Simulation summary

GaP(110) surface (21.1 Å slab) was studied in PBE+D3 (remark: doubtful: it includes the strain energy of another functional's geometry), where its surface energy γ equals 1.0 J/m². In experiments on the (110) surface of GaP (F-43m), the surface energy is 1.5 J/m² (single crystal, (110) face, indentation bend fracture).